DFT results

* Zr6Ni7Al16 in Fm-3m: r²SCAN modulus of elasticity in shear 101 GPa, Young's modulus E 245 GPa
* Cu₃TaTe₃S in No. 160: r2SCAN+rVV10 modulus of elasticity in shear 26 GPa, Young's modulus E 65 GPa